DFT results

gaseous CFBrI2, name: bromofluorodiiodomethane / ωB97X-D3(BJ) / Hirshfeld charge on the C atom 0.00 e / Hirshfeld charge on the F atom -0.07 e / Hirshfeld charge on the Br atom 0.00 e / Hirshfeld charge on each I atom 0.04 e
gaseous HCO⁺, singlet, cation of: formyl radical / ωB97X-D3(BJ) / Hirshfeld charge on the C atom 0.58 e / Hirshfeld charge on the O atom 0.15 e / Hirshfeld charge on the H atom 0.27 e
gaseous HCOCl⁻, doublet, in loosely held pieces, anion of: formyl chloride / ωB97X-D3(BJ) / Hirshfeld charge on the C atom -0.03 e / Hirshfeld charge on the O atom -0.24 e / Hirshfeld charge on the H atom 0.05 e / Hirshfeld charge on the Cl atom -0.78 e / Hirshfeld spin population on the C atom 0.57 / Hirshfeld spin population on the O atom 0.28
gaseous CClBr2⁺, singlet, cation of: dibromochloromethyl radical / ωB97X-D3(BJ) / Hirshfeld charge on the C atom 0.09 e / Hirshfeld charge on the Cl atom 0.26 e / Hirshfeld charge on each Br atom 0.32 e
gaseous CCl2BrI⁻, doublet, anion of: bromodichloroiodomethane / ωB97X-D3(BJ) / Hirshfeld charge on the C atom -0.11 e / Hirshfeld charge on each Cl atom -0.11 e / Hirshfeld charge on the Br atom -0.12 e / Hirshfeld charge on the I atom -0.56 e / Hirshfeld spin population on the C atom 0.41 / Hirshfeld spin population on each Cl atom 0.06
gaseous CHI3, name: triiodomethane / ωB97X-D3(BJ) / Hirshfeld charge on the C atom -0.13 e / Hirshfeld charge on the H atom 0.06 e / Hirshfeld charge on each I atom 0.02 e
gaseous CHFCl⁻, singlet, anion of: chlorofluoromethyl radical / ωB97X-D3(BJ) / Hirshfeld charge on the C atom -0.35 e / Hirshfeld charge on the H atom -0.04 e / Hirshfeld charge on the F atom -0.23 e / Hirshfeld charge on the Cl atom -0.38 e
gaseous CCl2⁺, doublet, cation of: dichloromethylene / ωB97X-D3(BJ) / Hirshfeld charge on the C atom 0.20 e / Hirshfeld charge on each Cl atom 0.40 e / Hirshfeld spin population on the C atom 0.63 / Hirshfeld spin population on each Cl atom 0.19
gaseous CO2⁺, doublet, cation of: carbon dioxide / ωB97X-D3(BJ) / Hirshfeld charge on the C atom 0.58 e / Hirshfeld charge on each O atom 0.21 e / Hirshfeld spin population on the C atom -0.07 / Hirshfeld spin population on each O atom 0.53
gaseous FCO⁺, singlet, cation of: fluoroformyl radical / ωB97X-D3(BJ) / Hirshfeld charge on the C atom 0.65 e / Hirshfeld charge on the O atom 0.11 e / Hirshfeld charge on the F atom 0.23 e
gaseous CH2F⁺, singlet, cation of: fluoromethyl radical / ωB97X-D3(BJ) / Hirshfeld charge on the C atom 0.47 e / Hirshfeld charge on each H atom 0.18 e / Hirshfeld charge on the F atom 0.17 e
gaseous CHFCl, name: chlorofluoromethyl radical / ωB97X-D3(BJ) / Hirshfeld charge on the C atom 0.02 e / Hirshfeld charge on the H atom 0.07 e / Hirshfeld charge on the F atom -0.07 e / Hirshfeld charge on the Cl atom -0.01 e / Hirshfeld spin population on the C atom 0.68 / Hirshfeld spin population on the H atom 0.05
gaseous CF2Br⁻, singlet, anion of: bromodifluoromethyl radical / ωB97X-D3(BJ) / Hirshfeld charge on the C atom -0.09 e / Hirshfeld charge on each F atom -0.13 e / Hirshfeld charge on the Br atom -0.65 e
gaseous CCl4⁻, doublet, much stretched, anion of: carbon tetrachloride / ωB97X-D3(BJ) / Hirshfeld charge on the C atom -0.08 e / least positive Hirshfeld charge on one Cl atom -0.64 e / most positive Hirshfeld charge on one Cl atom -0.10 e / Hirshfeld spin population on the C atom 0.50 / lowest Hirshfeld spin population on one Cl atom 0.08 / highest Hirshfeld spin population on one Cl atom 0.26
gaseous CFClI⁺, singlet, cation of: chlorofluoroiodomethyl radical / ωB97X-D3(BJ) / Hirshfeld charge on the C atom 0.19 e / Hirshfeld charge on the F atom 0.07 e / Hirshfeld charge on the Cl atom 0.28 e / Hirshfeld charge on the I atom 0.46 e
gaseous CFCl2⁺, singlet, cation of: dichlorofluoromethyl radical / ωB97X-D3(BJ) / Hirshfeld charge on the C atom 0.27 e / Hirshfeld charge on the F atom 0.09 e / Hirshfeld charge on each Cl atom 0.32 e
gaseous CH2ClI⁻, doublet, in loosely held pieces, anion of: chloroiodomethane / ωB97X-D3(BJ) / Hirshfeld charge on the C atom -0.12 e / Hirshfeld charge on each H atom 0.04 e / Hirshfeld charge on the Cl atom -0.08 e / Hirshfeld charge on the I atom -0.88 e / Hirshfeld spin population on the C atom 0.73 / Hirshfeld spin population on each H atom 0.05
gaseous CFClBr⁻, singlet, anion of: bromochlorofluoromethyl radical / ωB97X-D3(BJ) / Hirshfeld charge on the C atom -0.17 e / Hirshfeld charge on the F atom -0.15 e / Hirshfeld charge on the Cl atom -0.29 e / Hirshfeld charge on the Br atom -0.39 e
gaseous CFBr, name: bromofluoromethylene / ωB97X-D3(BJ) / Hirshfeld charge on the C atom 0.02 e / Hirshfeld charge on the F atom -0.01 e / Hirshfeld charge on the Br atom -0.01 e
gaseous CHClI2, name: chlorodiiodomethane / ωB97X-D3(BJ) / Hirshfeld charge on the C atom -0.09 e / Hirshfeld charge on the H atom 0.07 e / Hirshfeld charge on the Cl atom -0.03 e / Hirshfeld charge on each I atom 0.02 e
gaseous CClI2, name: chlorodiiodomethyl radical / ωB97X-D3(BJ) / Hirshfeld charge on the C atom -0.13 e / Hirshfeld charge on the Cl atom 0.01 e / Hirshfeld charge on each I atom 0.06 e / Hirshfeld spin population on the C atom 0.61 / Hirshfeld spin population on the Cl atom 0.15 / Hirshfeld spin population on each I atom 0.12
gaseous CHF2⁺, singlet, cation of: difluoromethyl radical / ωB97X-D3(BJ) / Hirshfeld charge on the C atom 0.51 e / Hirshfeld charge on the H atom 0.20 e / Hirshfeld charge on each F atom 0.15 e
gaseous CClBr⁻, doublet, anion of: bromochloromethylene / ωB97X-D3(BJ) / Hirshfeld charge on the C atom -0.37 e / Hirshfeld charge on the Cl atom -0.28 e / Hirshfeld charge on the Br atom -0.35 e / Hirshfeld spin population on the C atom 0.80 / Hirshfeld spin population on the Cl atom 0.12 / Hirshfeld spin population on the Br atom 0.08
gaseous CClBr3, name: tribromochloromethane / ωB97X-D3(BJ) / Hirshfeld charge on the C atom -0.01 e / Hirshfeld charge on the Cl atom -0.01 e / Hirshfeld charge on each Br atom 0.01 e
gaseous CBr2I2⁻, doublet, anion of: dibromodiiodomethane / ωB97X-D3(BJ) / Hirshfeld charge on the C atom -0.16 e / Hirshfeld charge on each Br atom -0.12 e / least positive Hirshfeld charge on one I atom -0.49 e / most positive Hirshfeld charge on one I atom -0.12 e / Hirshfeld spin population on the C atom 0.34 / Hirshfeld spin population on each Br atom 0.06
gaseous CH⁻, triplet, anion of: methylidyne / ωB97X-D3(BJ) / Hirshfeld charge on the C atom -0.88 e / Hirshfeld charge on the H atom -0.12 e / Hirshfeld spin population on the C atom 1.86 / Hirshfeld spin population on the H atom 0.14
gaseous CFClBrI⁻, doublet, anion of: bromochlorofluoroiodomethane / ωB97X-D3(BJ) / Hirshfeld charge on the C atom -0.05 e / Hirshfeld charge on the F atom -0.11 e / Hirshfeld charge on the Cl atom -0.13 e / Hirshfeld charge on the Br atom -0.16 e / Hirshfeld charge on the I atom -0.55 e / Hirshfeld spin population on the C atom 0.39
gaseous CH2I, name: iodomethyl radical / ωB97X-D3(BJ) / Hirshfeld charge on the C atom -0.14 e / Hirshfeld charge on each H atom 0.06 e / Hirshfeld charge on the I atom 0.03 e / Hirshfeld spin population on the C atom 0.73 / Hirshfeld spin population on each H atom 0.04 / Hirshfeld spin population on the I atom 0.18
gaseous CF2I2, name: difluorodiiodomethane / ωB97X-D3(BJ) / Hirshfeld charge on the C atom 0.08 e / Hirshfeld charge on each F atom -0.07 e / Hirshfeld charge on each I atom 0.03 e
gaseous CH, name: methylidyne / ωB97X-D3(BJ) / Hirshfeld charge on the C atom -0.03 e / Hirshfeld charge on the H atom 0.03 e / Hirshfeld spin population on the C atom 0.94 / Hirshfeld spin population on the H atom 0.06
gaseous CFCl2Br⁺, doublet, in loosely held pieces, cation of: bromodichlorofluoromethane / ωB97X-D3(BJ) / Hirshfeld charge on the C atom 0.24 e / Hirshfeld charge on the F atom 0.08 e / Hirshfeld charge on each Cl atom 0.30 e / Hirshfeld charge on the Br atom 0.08 e / Hirshfeld spin population on the C atom 0.00 / Hirshfeld spin population on the F atom 0.00
gaseous CBr3I⁻, doublet, anion of: tribromoiodomethane / ωB97X-D3(BJ) / Hirshfeld charge on the C atom -0.14 e / Hirshfeld charge on each Br atom -0.12 e / Hirshfeld charge on the I atom -0.51 e / Hirshfeld spin population on the C atom 0.36 / Hirshfeld spin population on each Br atom 0.06 / Hirshfeld spin population on the I atom 0.45